Simulation summary

We ran GGA-PBE on tetragonal As2BaNi2 (I4/mmm, #139) (uniaxial strain ∥ [110]: +2.4%, transverse dimensions constant) and found that its D(E) averaged from about 0.2 eV below to about 0.2 eV above EF is 0.739 states/eV per atom.
When AgB (P63/mmc, #194) is calculated with GGA-PBEsol, the D(E) averaged from about 0.2 eV below to about 0.2 eV above EF is 0.244 states/eV per atom and the mean carrier speed at the Fermi energy is 6.120 10⁵ m/s.
We ran GGA-PBEsol on Si2CGe (P3m1) (at 6 GPa) and found that its D(E) averaged from about 0.2 eV below to about 0.2 eV above EF is 0.269 states/eV per atom and its mean carrier speed at the Fermi energy is 6.460 10⁵ m/s.
We ran GGA-PBEsol on Ag3Cu2NiPb2 (Amm2, #38) and found that its D(E) averaged from about 0.2 eV below to about 0.2 eV above EF is 0.386 states/eV per atom.